[r²SCAN] low-density a-InGaZnO4 (ρ = 5.53 g/cm³), Zn atom (bonded to 4 O; 3.50 Å from the defect) at an O vacancy (charge +2; the missing O was bonded to 3 Ga and 1 Zn; nearest metals Ga at 2.1 Å, Zn at 2.3 Å, Ga at 2.4 Å, Ga at 2.4 Å and Ga at 3.1 Å) (remark: such values missed their lab check; a learned potential made the glass): quadrupole coupling C_Q of ⁶⁷Zn = 20.2 MHz, field-gradient asymmetry η = 0.58
[r2SCAN with semicore states] a-Ga-Zn-O (cation ratio Ga:Zn = 1:5), Zn atom (bonded to 4 O at 1.88 to 2.07 Å), melt-quench model no. 2, without defects (remark: such values missed their lab check; a learned potential made the glass): quadrupole coupling C_Q of ⁶⁷Zn = -16.4 MHz